First-principles data

Sr2Ca2Sb2O (I4/mmm) by HSE06 hybrid DFT => ω_max(Γ) in HSE06 without LO-TO splitting 299 cm-1, absolute Raman efficiency of the dominant line above 50 cm⁻¹ at the HSE06 level 260.5 10⁻⁹ per cm and steradian, HSE06-calculated total Raman efficiency S_tot for shifts above 50 cm⁻¹ without LO lines 526.0 10⁻⁹ per cm and steradian, area of the most intense Raman band as a percentage of the total spectral area (HSE06) 50 %, dominant Raman peak frequency from the HSE06 hybrid functional 121 cm-1
melilite-type Ba2MgGe2O7 by HSE06 hybrid DFT => ω_max(Γ) in HSE06 without LO-TO splitting 853 cm-1, IR intensity of the strongest mode (HSE06) 1348 km/mol per formula unit, total IR intensity per unit volume (HSE06) 31.62 km/mol per Å³, relative contribution of the most intense peak to the total infrared intensity at the HSE06 level 22 %, strongest IR-active phonon frequency from the HSE06 hybrid functional 319 cm-1